DFT results

- Gd2Mn2Ni5Cu3 (#63): r2SCAN magnetic moment 0.5 μB/atom
- Tl2CuCdScTe4 (Cm): r2SCAN lattice thermal conductivity along c at 300 K by the Boltzmann equation in r2SCAN 0.22 W/(m K)